Simulation summary

r²SCAN gives F at the Σ13 (510)[001] STGB in bcc W (preferred segregation site, areal solute density 1/0.77 nm⁻²) a shortest F–W interatomic distance involving the solute of 2.11 angstrom, a QTAIM charge of the F solute of -0.83 e and a Voronoi cell volume of the F solute of 14.9 Å3.